Computed values

According to LDA, Al<sub>2</sub>Co<sub>5</sub>Ni (space group I4/mmm) has a volume of 11 Å³ per atom. At the optB88-vdW level, Ag<sub>2</sub>TeI<sub>6</sub> (space group R-3) shows a C<sub>13</sub> of 11.47 GPa, a C<sub>33</sub> of 21.16 GPa, a C<sub>44</sub> of 6.48 GPa and a Hill-averaged Poisson ratio of 0.317. According to HSE06, Ba<sub>5</sub>AgZn<sub>4</sub> (space group P4/mmm) has a volume of 35 Å³ per atom. According to PBEsol, HfTiRh6 (space group P4/mmm) (-2.4% biaxial strain in the (001) plane) has a DOS within ~0.2 eV of E<sub>F</sub> of 0.927 states/eV per atom and a mean in-plane stress σ<sub>∥</sub> (positive = tensile) of -9.506 GPa.